Formula & Symmetry & Theory & Remark & Result \\
\hline
ordered Sn0.25Ge0.5Si0.25O2 & P-4 & DFT-PBEsol & doubtful & harmonic mean of the directional hole effective masses 4.330 mₑ \\
LiBeZrAu & F-43m & WC & doubtful & harmonic mean of the directional hole effective masses 0.403 mₑ \\
CsBrCl2 & R-3m & LDA (VWN) & - & harmonic mean of the directional hole effective masses 1.921 mₑ \\
ordered ZnS0.25Se0.5Te0.25 & R3m & DFT-PBEsol & - & harmonic mean of the directional hole effective masses 0.231 mₑ; Voigt–Reuss–Hill shear modulus 28.31 GPa; VRH Young's modulus 73.78 GPa; C11 106.6 GPa; C12 42.34 GPa \\
ordered W0.75Mo0.25SO & Pm & HLE17 & - & harmonic mean of the directional hole effective masses 0.691 mₑ \\
SrHOBr & P6_3mc & DFT-r2SCAN & - & harmonic mean of the directional hole effective masses 1.380 mₑ \\
C5As4 & R3c & r²SCAN+D3(BJ) & - & harmonic mean of the directional hole effective masses 1.055 mₑ \\
ordered Cs0.5Rb0.5Au & P4/mmm & DFT-r2SCAN & - & harmonic mean of the directional hole effective masses 0.193 mₑ \\
AlGeP & R3m & optB88-vdW & - & harmonic mean of the directional hole effective masses 0.168 mₑ \\
Rb2SCl6 & Fm-3m & DFT-PBEsol & - & harmonic mean of the directional hole effective masses 2.050 mₑ; Voigt–Reuss–Hill shear modulus 7.93 GPa; VRH Young's modulus 19.97 GPa; C11 21.90 GPa; C12 9.71 GPa \\
Mg2AsH & R-3m & SCAN & doubtful & harmonic mean of the directional hole effective masses 0.402 mₑ \\
MgAs2O6 & P-31m & DFT-r2SCAN & doubtful & harmonic mean of the directional hole effective masses 3.153 mₑ \\
ordered Cd0.375Hg0.25Zn0.375S & P3m1 & DFT-PBEsol & - & harmonic mean of the directional hole effective masses 0.272 mₑ; Voigt–Reuss–Hill shear modulus 20.61 GPa; VRH Young's modulus 55.92 GPa; C11 89.43 GPa; C12 50.66 GPa \\
ordered Cs0.5Rb0.25K0.25H & P4/mmm & DFT-r2SCAN & - & harmonic mean of the directional hole effective masses 0.749 mₑ; ω_max(Γ) of the simulation cell 608.8 1/cm \\
Mg2Bi2AsP & C2 & SCAN+rVV10 & - & harmonic mean of the directional hole effective masses 0.156 mₑ \\
Al3NPAs & Imm2 & DFT-r2SCAN & doubtful & harmonic mean of the directional hole effective masses 0.371 mₑ \\